Computed values

compound & space group & case & method & volume [A^3/atom] \\
\hline
Ti$_{0.95}$Zr$_{0.05}$O$_2$ & Pbca & disordered solid solution & DFT-r2SCAN & 10.8 \\